| formula | symmetry | case | functional | result |
|---|---|---|---|---|
| Ag3BaO12V4 | Im-3 | - | PBE+U | volume 11.3 Å³ per atom |
| Ge5C3 | P-43m | +2% uniaxial strain along [001] | r2SCAN | volume 14.5 Å³ per atom |
| AlCV2 MAX phase | P63/mmc | pressure: 3 GPa | LDA | volume 11.3 Å³ per atom |
| ordered In0.25Ga0.75Te | P3m1 | - | PBE+D3(BJ) | formation energy -0.29 eV per atom |